DFT results

Within r²SCAN+rVV10+SOC, triclinic CaCu4Al7Pb (space group P1, #1) (middle pair) is found to have a mean density of states in a window of roughly ±0.4 eV centred on E_F of 0.260 states/eV per atom.
tetragonal Cs2PbCl2At2 (space group I4/mmm, #139) was studied in LDA, where its m_e* equals 0.30 mₑ.
Within r²SCAN, S substituting for Se (next to 2 Sn and 1 V) in a sheet of VSnSe4 (12.5% S) is found to have an electron work function of 5.9 eV.
Within GGA-PBEsol, a (0001) film of RhPd (about 9 Å thick ({0001} on the underlying hexagonal axes)) is found to have an electron work function of 5.2 eV.
a tetragonal IrPdGe(100) slab (space group P4/nmm, #129) (7.7 Å film) was studied in WC, where its mean density of states in a window of roughly ±0.2 eV centred on E_F equals 0.645 states/eV per atom.
Within HSE06, Sn substituting for Al in YPt2Al3 (space group P-3m1) (1 in 27) is found to have a mean density of states in a window of roughly ±0.4 eV centred on E_F of 0.297 states/eV per atom.
The (11-20) surface of AgCl (space group R3m) (4.2 Å film) was studied in GGA-PBEsol, where its surface formation energy equals 0.1 J/m2.
The (110) surface of tetragonal TaN (tantalum nitride) (space group I4_1md, #109) (5.1 Å film) was studied in r²SCAN, where its valence band maximum below the vacuum level equals 3.2 eV.